When an Ag<sub>3</sub>Au(010) slab (space group C2/m) (8.6-Å-thick slab) is calculated with GGA-PBEsol, the work function φ is 4.48 eV.
When Al<sub>2</sub>LaMgPt<sub>2</sub> (space group P-3m1) is calculated with r²SCAN, the lattice parameter a is 4.376 Å and the lattice parameter c is 7.150 Å.
When Ga substituting for Ge in KGeCl3 (space group P21/m) (1 in 6) is calculated with LDA, the total spin moment per cell is 1 μ_B and the maximum site-projected spin moment is 0.636 μ_B.
We ran r²SCAN on a CsNbTe<sub>4</sub>Tl<sub>2</sub>(001) slab (space group I-42m) (18.0-Å-thick slab) and found that its γ<sub>surf</sub> is 0.11 J m-2.
We ran HSE03 on MgPtSc (space group P-62m) and found that its calculated energy gap is 0.00 eV.
When Bi incorporated on the Sn sublattice in Au<sub>4</sub>Sn<sub>3</sub> (space group I-43d) (1 out of 12) is calculated with r²SCAN, the substitutional energy is 0.20 eV.
When the (10-10) surface of Pd5Ni (space group R32) (4.0 Å film) is calculated with r²SCAN, the magnetization M is 0.56 Bohr magnetons per atom.
We ran HSE on a Ca<sub>5</sub>O<sub>6</sub>Zn(010) slab (space group C2/m) (5.0-Å-thick slab) and found that its calculated smallest valence-to-conduction band gap at the same k-point is 2.180 eV.